With RPBE//r2SCAN+rVV10, we obtain for the reaction Sn(CH3COO)* + F* + CH3COOH(g) → Sn(CH3COO)2* + HF(g) at a top Sn atom (originally bonded to 6 F) on SnF4(001) (1.65 nm² cell) (remark: not checked against measurements) a reaction energy of the ligand uptake step of 0.68 eV.
Calculations on the reaction La(SCH3)* + F* + CH3SH(g) → La(SCH3)2* + HF(g) at a top La atom (originally bonded to 9 F) on LaF3(0001) (1.33 nm² cell) with rev-vdW-DF2//r2SCAN+rVV10 (remark: not checked against measurements) yield a reaction energy of the ligand uptake step of 0.69 eV.
With ωB97M-V//r2SCAN+rVV10, we obtain for the reaction Sn* + iPrOH(g) → Sn(OiPr)* + H* (on O) at a top Sn atom (originally bonded to 5 O) on bare rutile SnO2(110) (1.29 nm² cell) (remark: not checked against measurements; a state may be metastable; sensitive to the slab's thickness) a reaction energy of the ligand uptake step of -2.27 eV.
With RPBE//r2SCAN+rVV10, we obtain for the reaction Y(acac)* + F* + Hacac(g) → Y(acac)2* + HF(g) at the added Y atom (originally bonded to 6 F) on YF$_{3}$(010) + 1 YF$_{3}$ unit (surface area of 1.66 nm² per cell) (remark: not checked against measurements) a reaction energy of the ligand uptake step of 1.38 eV.
With r2SCAN+rVV10, we obtain for the reaction Co(hfac)* + Cl* + Hhfac(g) → Co(hfac)2* + HCl(g) at the added Co atom (originally bonded to 4 Cl) on CoCl$_{2}$(10$\bar{1}$4) + 1 CoCl$_{2}$ unit (surface area of 1.49 nm² per cell) (remark: not checked against measurements) a reaction energy of the ligand uptake step of -0.06 eV.
With rev-vdW-DF2//r2SCAN+rVV10, we obtain for the reaction ZrCl3* + F* + SiCl4(g) → ZrCl4* + SiFCl3(g) at a top Zr atom (originally bonded to 6 F; already out on the surface, 6.4 Å from its lattice site) on fluorinated m-ZrO$_{2}$($\bar{1}$11) with 18.0 F/nm² (reconstructed surface, 1.33 nm² cell) (remark: not checked against measurements; a state may be metastable; the surface has many rebuilt forms, and lower ones may exist; the surface is metastable, as it has a lower form) a reaction energy of the ligand uptake step of 0.03 eV.
Calculations on the reaction Ga* + Cl* + CH3SH(g) → Ga(SCH3)* + HCl(g) at a top Ga atom (originally bonded to 3 N and 2 Cl) on GaN(0001):Cl (3 Cl per 4 top Ga) (surface area of 1.05 nm² per cell) with ωB97M-V//r2SCAN+rVV10 (remark: not checked against measurements; the polar slab has an unscreened field) yield a reaction energy of the ligand uptake step of -0.11 eV.
Calculations on the reaction YCl3(N2H4)* + N2H4(g) → YCl3(N2H4)2* at a top Y atom (originally bonded to 5 O) on bare bixbyite Y2O3(111) (1.94 nm² cell) with r2SCAN+rVV10 (remark: not checked against measurements; a state may be metastable) yield a reaction energy of the ligand uptake step of -0.85 eV.